Crystal & Space group & Method & Result \\
\hline
BaP3NO11 & P21/c & r2SCAN shifted to the HSE06 gap & n$_∞$ 1.56; electronic part of the relative permittivity (ε$_{el}$) 2.43; index of refraction n for 589 nm light 1.58; Δn(λ → ∞) 0.134; birefringence value (Δn) at λ = 589 nm 0.149; Abbe number 45 \\
MgIr$_6$P$_4$ & No. 187 & r2SCAN & avg. Bader charge (Mg) 1.69 e; avg. Bader charge (Ir) -0.28 e; avg. Bader charge (P) 0.00 e \\
BaRh$_2$GaGe & No. 107 & r2SCAN & stiffness matrix element C$_{11}$ 143 GPa; stiffness matrix element C$_{12}$ 63.4 GPa; stiffness matrix element C$_{13}$ 41.2 GPa; stiffness matrix element C$_{33}$ 64.7 GPa; stiffness matrix element C$_{44}$ 47.3 GPa; stiffness matrix element C$_{66}$ 62.1 GPa \\
Ce$_2$ZrTiN$_5$ & No. 36 & r2SCAN & number of electrons in occupied 3d states per Ti atom 2.2; E$_F$-referenced center of mass of the occupied Ti 3d partial DOS -3.68 eV; number of electrons in occupied 2p states per N atom 4.0; E$_F$-referenced center of mass of the occupied N 2p partial DOS -3.24 eV \\